crystal & space group & system & method & result \\
\hline
Al2B2P3As & P3m1 & - & BEEF-vdW & softest optical mode frequency at q = 0 (negative if unstable) 64.33 cm⁻¹ \\
TaGe & I41md & - & r2SCAN meta-GGA & softest optical mode frequency at q = 0 (negative if unstable) 91.69 cm⁻¹ \\
FeSi-type PdAl & - & - & PET-MAD-S 1.6 (machine-learned potential) & softest optical mode frequency at q = 0 (negative if unstable) 120.8 cm⁻¹ \\
HfTi4S10 & C2/m & - & rVV10 & softest optical mode frequency at q = 0 (negative if unstable) -111.1 cm⁻¹ \\
ordered Cd0.8Zn0.2S0.2Te0.8 & R3m & - & DFT (PBEsol) & softest optical mode frequency at q = 0 (negative if unstable) 21.58 cm⁻¹; Tr(κL)/3 at 300 K 3.631 W/mK; 300 K lattice thermal conductivity (LTC) transverse to the c axis 3.790 W/mK; isotopically pure lattice thermal conductivity κ_pure at 300 K, averaged over x, y and z 3.682 W/mK \\
Sn3C5 & P-43m & - & DFT-LDA & softest optical mode frequency at q = 0 (negative if unstable) 159.0 cm⁻¹ \\
ordered Mg0.5Zn0.5S0.75Te0.25 & Amm2 & - & PET-OMat-S (machine-learned potential) & softest optical mode frequency at q = 0 (negative if unstable) 49.72 cm⁻¹ \\
Sc2RuMg & P4/mmm & at 1.5 GPa & r2SCAN meta-GGA & softest optical mode frequency at q = 0 (negative if unstable) 141.0 cm⁻¹ \\
CsLiTe & P4/nmm & - & MACE-MPA-0 (machine-learned potential) & softest optical mode frequency at q = 0 (negative if unstable) 46.99 cm⁻¹ \\
CdSnS2 & Amm2 & in the PbSnS2 lattice & r2SCAN+rVV10 & softest optical mode frequency at q = 0 (negative if unstable) -108.0 cm⁻¹ \\
In3Sc2Os & P4/mmm & - & HSE06 hybrid DFT & softest optical mode frequency at q = 0 (negative if unstable) 25.35 cm⁻¹ \\
HfTiN2O & I4mm & +1.6% biaxial strain in the (110) plane & BLYP+U & softest optical mode frequency at q = 0 (negative if unstable) 164.1 cm⁻¹; mean clamped-ion dielectric constant 6.486; orientationally averaged refractive index in the long-wavelength limit 2.547 \\
ordered In0.5Al0.5P0.5As0.5 & Pmm2 & - & DFT (PBEsol) & softest optical mode frequency at q = 0 (negative if unstable) 45.68 cm⁻¹ \\
Ti3AuZn2 & P4mm & - & PET-OMat-S (machine-learned potential) & softest optical mode frequency at q = 0 (negative if unstable) 90.85 cm⁻¹ \\
ordered Ba0.5Sr0.5HfO3 & Imm2 & - & HISS & softest optical mode frequency at q = 0 (negative if unstable) 21.59 cm⁻¹ \\
C54-TiSi2 & - & -2.4% biaxial strain parallel to (001) & DFT (PBEsol) & softest optical mode frequency at q = 0 (negative if unstable) 199.5 cm⁻¹ \\